DFT results

When RhO(CH2CHCH2)* → RhO* + CH2CHCH2* on Rh(211) is calculated with harmonic transition-state theory on rev-vdW-DF2 (remark: this method missed its lab check on barriers), the log10 kf(200 °C) in s⁻¹ is 10.8, the log10 kf(300 °C) in s⁻¹ is 11.2, the log10 kf(400 °C) in s⁻¹ is 11.5 and the log10 of the reverse rate constant in s⁻¹ at 300 °C, per site at unit coverages is 7.3.